DFT results

* trigonal TaMo7N8 [P3m1, #156]: WC density of states within about 0.4 eV of the Fermi level 0.444 states/eV per atom